r2SCAN+rVV10 run on strontium iron phosphide SrFeP (P4/nmm, no. 129) finished: mean Bader basin volume (Sr) = 28.6 Å³, mean Bader basin volume (Fe) = 11.8 Å³, mean Bader basin volume (P) = 26.5 Å³
DFT (r2SCAN) run on intermetallic Fe4Rh4Pt5 (I4/m, no. 87) finished: mean Bader basin volume (Fe) = 9.9 Å³, mean Bader basin volume (Rh) = 15.0 Å³, mean Bader basin volume (Pt) = 16.9 Å³
DFT (r2SCAN) run on SrMgAg (P-62m) finished: mean Bader basin volume (Sr) = 21.9 Å³, mean Bader basin volume (Mg) = 15.7 Å³, mean Bader basin volume (Ag) = 46.5 Å³
DFT (r2SCAN) run on Ba3IrC4 (C2/m) finished: mean Bader basin volume (Ba) = 26.9 Å³, mean Bader basin volume (Ir) = 27.4 Å³, mean Bader basin volume (C) = 16.8 Å³
r2SCAN+rVV10 run on C16H17ClO2Sn (Cc, no. 9) finished: mean Bader basin volume (Sn) = 15.8 Å³, mean Bader basin volume (H) = 6.9 Å³, mean Bader basin volume (C) = 11.2 Å³, mean Bader basin volume (O) = 15.8 Å³, mean Bader basin volume (Cl) = 31.8 Å³
DFT (r2SCAN) run on LaPd4CuZn2 (R-3m) finished: mean Bader basin volume (La) = 22.0 Å³, mean Bader basin volume (Pd) = 19.2 Å³, mean Bader basin volume (Cu) = 11.2 Å³, mean Bader basin volume (Zn) = 12.8 Å³
r2SCAN+rVV10 run on Nd2Bi (I4/mmm) finished: mean Bader basin volume (Nd) = 26.2 Å³, mean Bader basin volume (Bi) = 42.6 Å³
DFT (r2SCAN) run on intermetallic YbIrSn (P-62m, no. 189) finished: mean Bader basin volume (Yb) = 15.2 Å³, mean Bader basin volume (Ir) = 26.3 Å³, mean Bader basin volume (Sn) = 20.9 Å³
DFT (r2SCAN) run on intermetallic Ta4VFe3 (Pmmm, no. 47) finished: mean Bader basin volume (Ta) = 15.6 Å³, mean Bader basin volume (V) = 11.7 Å³, mean Bader basin volume (Fe) = 14.2 Å³
r2SCAN+rVV10 run on C28H34Cl4Cu2N4O2 (P1, no. 1) finished: mean Bader basin volume (N) = 12.8 Å³, mean Bader basin volume (H) = 6.1 Å³, mean Bader basin volume (Cu) = 11.9 Å³, mean Bader basin volume (C) = 8.8 Å³, mean Bader basin volume (O) = 19.0 Å³, mean Bader basin volume (Cl) = 29.1 Å³
DFT (r2SCAN) run on Sc6Sb2AsSe3 (C2/m) finished: mean Bader basin volume (Sc) = 11.7 Å³, mean Bader basin volume (Sb) = 36.0 Å³, mean Bader basin volume (As) = 31.0 Å³, mean Bader basin volume (Se) = 30.7 Å³
DFT (r2SCAN) run on intermetallic Zr4NiZn (I422, no. 97) finished: mean Bader basin volume (Zr) = 19.2 Å³, mean Bader basin volume (Ni) = 19.1 Å³, mean Bader basin volume (Zn) = 18.9 Å³
r2SCAN+rVV10 run on potassium indium tin sulfide K3In3SnS8 (R-3m, no. 166) finished: mean Bader basin volume (K) = 21.2 Å³, mean Bader basin volume (In) = 15.1 Å³, mean Bader basin volume (Sn) = 14.8 Å³, mean Bader basin volume (S) = 30.2 Å³
r2SCAN+rVV10 run on cesium thallium niobium sulfide CsTl2NbS4 (I-42m, no. 121) finished: mean Bader basin volume (Cs) = 34.0 Å³, mean Bader basin volume (Tl) = 31.5 Å³, mean Bader basin volume (Nb) = 14.5 Å³, mean Bader basin volume (S) = 33.1 Å³
DFT (r2SCAN) run on intermetallic Ca2AgSn2 (C2/m, no. 12) finished: mean Bader basin volume (Ca) = 15.7 Å³, mean Bader basin volume (Ag) = 27.3 Å³, mean Bader basin volume (Sn) = 38.3 Å³
DFT (r2SCAN) run on Li4Si2H (Cmmm, no. 65) finished: mean Bader basin volume (Li) = 3.6 Å³, mean Bader basin volume (Si) = 31.6 Å³, mean Bader basin volume (H) = 13.2 Å³